DFT results

Task: estimate the r²SCAN result for Ir₂Tc in #63.
Answer: shear modulus 199 GPa and Young's modulus 506 GPa

Task: estimate the r²SCAN result for Ni₄Ti₃ in #148.
Answer: shear modulus 40 GPa and Young's modulus 112 GPa